Calculated properties

Within r2SCAN+rVV10, melt-quenched amorphous Ta-Ti-Ge-O (cation ratio Ta:Ti:Ge = 46:38:16) (remark: a learned potential made the glass) is found to have a mean Z*_Ge of 4.06 e, a mean Z*_O of -2.43 e, a mean Z*_Ta of 6.24 e and a mean Z*_Ti of 4.99 e.
Within a learned potential, melt-quenched amorphous Si32La5.2O44.6N18.2 is found to have a density (d) of 3.173 g cm⁻³, an atomic density of 73.725 atoms/nm³ and an average coordination number of the cations of 4.396.
Within r2SCAN+rVV10, melt-quenched amorphous In-Sn-Mg-O (cation ratio In:Sn:Mg = 66:20:14) (remark: a learned potential made the glass; this method failed its lab check; its conductivities tend to be low) is found to have an AF thermal conductivity at 100 K of 0.434 W/m-K, an AF thermal conductivity at 150 K of 0.578 W/m-K, an AF thermal conductivity at 200 K of 0.680 W/m-K, an AF thermal conductivity at 250 K of 0.750 W/m-K, an AF thermal conductivity at 400 K of 0.858 W/m-K and an AF thermal conductivity at 500 K of 0.890 W/m-K.
Within r2SCAN+rVV10, melt-quenched amorphous Y/Zr-doped Al2O3 (12 cation % Y and 12 cation % Zr) (remark: a learned potential made the glass; this method failed its lab check; its conductivities tend to be low) is found to have an AF thermal conductivity at 100 K of 0.491 W/m-K, an AF thermal conductivity at 150 K of 0.746 W/m-K, an AF thermal conductivity at 200 K of 0.939 W/m-K, an AF thermal conductivity at 250 K of 1.08 W/m-K, an AF thermal conductivity at 400 K of 1.32 W/m-K and an AF thermal conductivity at 500 K of 1.40 W/m-K.
Within hybrid DFT (HSE06), a Pd substitutional on Zr (PdZr) in melt-quenched amorphous ZrO2 (mean over sites) (remark: this method failed its lab check; a learned potential made the glass) is found to have an effective on-site correlation energy U at charge -1 of 0.12 eV, an effective on-site correlation energy U at charge -2 of 1.70 eV and an effective on-site correlation energy U at charge -3 of 0.02 eV.
Within DFT (r2SCAN), melt-quenched amorphous Si23.8Al15.8O38.7N21.7 (remark: a learned potential made the glass) is found to have an ε(0) of 7.389.
As on Si's site in amorphous HfSiO4 was studied in hybrid DFT (HSE06) (remark: this method failed its lab check; a learned potential made the glass), where its standard deviation of the (+1/0) charge transition level above the VBM across sites equals 0.47 eV, its standard deviation of the (0/-1) charge transition level above the VBM across sites equals 0.49 eV and its standard deviation of the (+1/-1) charge transition level above the VBM across sites equals 0.41 eV.
melt-quenched amorphous Al-Ti-B-Si-O (cation ratio Al:Ti:B:Si = 31:24:23:22) was studied in r2SCAN+rVV10 (remark: a learned potential made the glass), where its P-wave velocity VP equals 5.97 km s⁻¹ and its transverse sound speed cT equals 3.34 km s⁻¹.